ωB97M-V//r2SCAN+rVV10 gives the ligand transfer F* + CH3OH → OCH3* + HF, which hands OCH3 to a top Si atom (originally bonded to 3 O and 1 F) on α-cristobalite SiO₂(101) with 4.9 F atoms per nm² (1.63 nm² cell) (remark: r2SCAN+rVV10 missed its lab check on barriers) an activation barrier (from the adsorbed state) of 1.24 eV, a transition-state energy (relative to the separated reactants) of 0.81 eV, a reverse barrier (from the adsorbed products) of 0.87 eV and an overall barrier (largest rise from any state to a later one, desorption included) of 1.24 eV.